DFT results

At the GFN1-xTB (tight binding) level, Pb$_5$SnSe$_6$ (P2/m) (+1.6% biaxial strain in the (010) plane) shows a mean atomic volume of 26 Å^3/atom.